Calculated properties

1. rock salt SnTe, biaxially strained by -1% in the (001) plane: LAK strain energy 2.230 meV/atom, mean in-plane normal stress in the tension-positive convention -1.199 GPa
2. YSc₂AlN₄ in C2/m, No. 12, biaxially strained by -2% in the (100) plane: PBE strain energy 13.10 meV/atom, mean in-plane normal stress in the tension-positive convention -9.088 GPa